NaCl-type dysprosium arsenide | hybrid DFT (HSE06) | intrinsic Seebeck coefficient at 300 K -6 uV/K | intrinsic Seebeck coefficient at 600 K -10 uV/K | intrinsic Seebeck coefficient at 900 K -13 uV/K
ordered Sn0.5Si0.5Se2 [P-42c] | r2SCAN with spin–orbit coupling (remark: The undoped crystal's own electrons and holes change the coefficient by 10 μV/K or more up to 10¹⁸ per cm³ at 600 K and up to 10¹⁹ at 900 K, and the second set's often at heavier doping and lower temperature too. Those values, of which some even have their sign reversed, hang on the gap, and on giving electrons and holes the same relaxation time. r2SCAN usually makes a gap too narrow. HSE06 gives these bands a gap of 1.21 eV) | σ/τ at zero doping and T = 600 K 0.0097 ×10¹⁸ per Ω m s | σ/τ at zero doping and T = 900 K 0.17 ×10¹⁸ per Ω m s
CoPt3O8 [R-3m], at 600 K | r2SCAN+rVV10 | median speed of heat-carrying phonons along the highest-κ direction 3.0 km s⁻¹ | median heat-carrier lifetime in the most thermally conductive direction 18 ps
Zn3GaRhO6 [R3m], at 300 K | DFT (r2SCAN) | phonon frequency at which cumulative κ_lat reaches 50% of the total 88 cm^-1 | phonon frequency at which cumulative κ_lat reaches 90% of the total 199 cm^-1
InSiP3 [Pnma] | DFT (r2SCAN) | average on-site IFC (In) 95 N/m | average on-site IFC (Si) 231 N/m | average on-site IFC (P) 185 N/m
LaInSe2 [Amm2] | HSE06 with spin–orbit coupling | intrinsic electron or hole concentration at 300 K 3.1e+16 cm^-3 | intrinsic electron or hole concentration at 600 K 1.9e+18 cm^-3 | intrinsic electron or hole concentration at 900 K 9.3e+18 cm^-3
SrZnB2O5 [C2], at 300 K | DFT (r2SCAN) | cutoff frequency for 50% of the phonon heat transport in 100 nm grains 57 cm^-1 | cutoff frequency for 90% of the phonon heat transport in 100 nm grains 152 cm^-1
RhSeF [C2/m], at 600 K | r2SCAN+rVV10 | median phonon MFP for thermal transport 17 nm | median group velocity of heat-carrying phonons 2.4 km s⁻¹ | κ-weighted median phonon relaxation time 6.7 ps
Ruddlesden–Popper Ba3Sn2O7 | DFT (r2SCAN) | square root of the per-axis mean-square displacement (MSD) of Ba at 298 K 0.077 Å | square root of the per-axis mean-square displacement (MSD) of Sn at 298 K 0.054 Å | square root of the per-axis mean-square displacement (MSD) of O at 298 K 0.092 Å
Mg4IrCu [I422] | PBEsol with spin–orbit coupling | superconducting Tc for a Coulomb pseudopotential of 0.10 0.00 K | superconducting Tc for a Coulomb pseudopotential of 0.16 0.00 K
In5Bi3 [I4/mcm] | PBEsol with spin–orbit coupling | (1/ρ)(dρ/dT) at 300 K 0.34 % per K | ρ(77 K) 39 μΩ cm | 300 K resistivity of a 8 nm line along the most conductive of the three axes 160 μΩ cm | electronic mean free path λ at T = 300 K weighted by contribution to the current 2.0 nm | τ_Drude (300 K) 3.7 fs | electronic heat conductivity λe at 300 K by the Wiedemann–Franz–Lorenz law 4.5 W/(m K)
Cr2TiO5 [Cmcm], at 600 K | r2SCAN+U | phonon frequency at which cumulative κ_lat reaches 50% of the total 91 cm^-1 | phonon frequency at which cumulative κ_lat reaches 90% of the total 285 cm^-1
Sn2GeF8 [C2/m] | r2SCAN+rVV10 | theoretical band-gap energy 4.14 eV
cesium tetraperoxotantalate [I-42m] | DFT (r2SCAN) | electron Fröhlich parameter αe 6.77 | dimensionless Fröhlich hole–phonon coupling constant 17.8 | ⟨ħω_LO⟩ 23 meV
Na2V(SO4)F3 [P-1] | r2SCAN+U and HSE06 | vibrational frequency with the highest IR intensity 1016 cm^-1 | IR intensity of the most intense mode 739 km/mol | total infrared intensity 5050 km/mol | frequency of the highest polar LO mode 1253 cm^-1
La2PdO4 [P4/ncc], at 600 K | DFT (r2SCAN) | lattice thermal conductivity (kL) 3.6 W/(m K) | kL (no isotope scattering) 3.7 W/(m K) | lattice thermal conductivity at a grain size of 100 nm 2.6 W/(m K) | phonon thermal diffusivity Dph 1.5 mm²/s | ρc_v 2.45 MJ/(m³ K) | specific-heat-weighted anharmonic phonon linewidth in percent of frequency 3.2
ordered In0.25Al0.75N [Cm], positive charge carriers (holes) | PBEsol on HSE06 bands with spin–orbit coupling (remark: The mobility isn't shown to be converged with the carriers' mesh of wavevectors; The conductivity mass isn't shown to be converged with the carriers' mesh of wavevectors) | maximum phonon energy 106 meV
ordered GeSe1.5S0.5 [Cm] | r2SCAN and r2SCAN+rVV10 | RI for light linearly polarised in the direction θ = 14° (from z), φ = 180° (from x) 2.067 | RI for light linearly polarised in the direction θ = 76° (from z), φ = 0° (from x) 2.216 | refractive index for polarisation parallel to the b-axis 2.649
CaPtP [Pmc21], positive charge carriers (holes) | r2SCAN with spin–orbit coupling (remark: The undoped crystal's own electrons and holes change the coefficient by 10 μV/K or more up to 10²⁰ per cm³ at 300 K, up to 10²⁰ at 600 K and up to 10²¹ at 900 K, and the second set's often at heavier doping and lower temperature too. Those values, of which some even have their sign reversed, hang on the overlap, and on giving electrons and holes the same relaxation time. r2SCAN can close a real gap. HSE06 gives these bands no gap) | peak relaxation-time-normalized power factor at 300 K 1.4 ×10¹⁰ W/(m K² s) | peak relaxation-time-normalized power factor at 600 K 3.6 ×10¹⁰ W/(m K² s) | peak relaxation-time-normalized power factor at 900 K 6.9 ×10¹⁰ W/(m K² s)
Ag2SiTe2Se [Cmc21] | r2SCAN+rVV10 | energy above the ground-state hull 69 meV/atom | cohesive energy 3.26 eV atom⁻¹ | D_calc 5.74 g/cm³ | formation enthalpy with spin-orbit coupling -0.114 eV atom⁻¹
KSnAs [P63mc] | DFT (r2SCAN) | NLO coefficient d_powder 31.0 pm/V | maximum SHG coefficient d for parallel pump and harmonic polarizations 70.4 pm/V | Miller δ 0.067 pm/V
La4O4Se2S [Amm2] | DFT (r2SCAN) | largest thickness-shear coupling k² 19.2 % | maximum effective transverse piezoelectric coefficient e31,f 1.63 C/m2 | highest figure of merit for piezoelectric energy harvesting 8.4 GPa
CsCl-type iron monosilicide | DFT (r2SCAN) | (1/ρ)(dρ/dT) at 300 K 0.38 % per K | ρ(77 K) 1.9 μΩ cm | 300 K resistivity of a 8 nm line along the most conductive of the three axes 86 μΩ cm | electronic mean free path λ at T = 300 K weighted by contribution to the current 69 nm | τ_Drude (300 K) 79 fs | electronic heat conductivity λe at 300 K by the Wiedemann–Franz–Lorenz law 59 W/(m K)
Li2Ta4O11 [R-3c] | hybrid DFT (HSE06) | electronic contribution to the dielectric constant 4.33 | refr. index 2.08 | birefringence δ 0.037 | sub-gap reflectivity R 0.123 | electronic contribution to the polarizability 25.6 Å³ per formula unit